amorphous oxide with a metal composition of In:Ga:Zn = 1:4:1, Ga atom (bonded to 4 O at 1.85 to 1.90 Å), pristine structure from quench run 5 by r²SCAN (remark: such values missed their lab check; a learned potential made the glass; the sign means little, as η is near 1) => quadrupole coupling C_Q of ⁷¹Ga 13.1 MHz, field-gradient asymmetry η 0.94